When CoCu [Pm-3m] is calculated with DFT-PBE, the magnetic moment is 0.72 μ_B/atom. We ran DFT (LDA) on Fe5Co3 [Im-3m] and found that its magnetic moment is 2.24 μ_B/atom. When Nb3NiAl2C [Fd-3m] is calculated with DFT-PBE, the magnetic moment is 0.00 μ_B/atom. We ran HSE06@PBE on LiLa2RuO6 [P2_1/c] and found that its magnetic moment is 0.30 μ_B/atom. When CrFe2CoNi8 [P4/mmm] is calculated with DFT-PBE, the magnetic moment is 1.00 μ_B/atom. We ran optB88-vdW on CoAg2 [Fm-3m] and found that its magnetic moment is 0.58 μ_B/atom. We ran r2SCAN+rVV10 on W2MoReSe8 [P3m1] (at 8 GPa) and found that its magnetic moment is 0.05 μ_B/atom. We ran r2SCAN+rVV10 on Cr2CN [P4/mmm] and found that its magnetic moment is 0.00 μ_B/atom. When PdFeCo3Ni3 [P4mm] is calculated with DFT-PBE, the magnetic moment is 1.26 μ_B/atom. When MnCoPtNi [Pmmm] is calculated with DFT-PBEsol, the magnetic moment is 1.09 μ_B/atom. When Mn3FePd3Ni [Imm2] (+3% uniaxial strain along [100]) is calculated with DFT-PBE (remark: not the ground state), the magnetic moment is 2.06 μ_B/atom. When Fe3Si [Fm-3m] is calculated with DFT-PBEsol, the magnetic moment is 1.20 μ_B/atom. In experiments on it, the saturation moment per atom is 1.2 μB (DO3, extrapolated to 0 K). When MgCoO2 [P3m1] is calculated with DFT-PBE (remark: not the ground state), the magnetic moment is 0.75 μ_B/atom. When NiAuAl [I-4m2] (on the lattice of NiCuAl) is calculated with DFT-PBE, the magnetic moment is 0.00 μ_B/atom. When Ni is calculated with DFT-PBE, the magnetic moment is 0.60 μ_B/atom. Measurements on it find a saturation moment per atom of 0.6 μB (bulk). We ran mBJ on Bi2FeAlO6 [R3] (+3% biaxial strain in the (0001) plane) (remark: not the ground state) and found that its magnetic moment is 0.50 μ_B/atom. When Li2CoV3O10 [Pm] is calculated with PBE+U, the magnetic moment is 0.25 μ_B/atom. We ran SCAN on TiTaO4 [Pmn2_1] (on the lattice of TiVO4) and found that its magnetic moment is 0.08 μ_B/atom. When CrFeZnGa [P4mm] is calculated with PBE+rVV10L, the magnetic moment is 1.22 μ_B/atom. We ran DFT-r2SCAN on YCrSnO5 [P-1] and found that its magnetic moment is 0.00 μ_B/atom. We ran DFT-PBEsol on B2 MnPd (remark: not the ground state) and found that its magnetic moment is 2.24 μ_B/atom. We ran RPBE on La2Mn2N3Cl3 [P-6m2] and found that its magnetic moment is 0.74 μ_B/atom. We ran DFT-PBE on LaMnZn2 [P4/mmm] and found that its magnetic moment is 0.82 μ_B/atom. When TiVP4O14 [P1] is calculated with DFT-PBE, the magnetic moment is 0.05 μ_B/atom.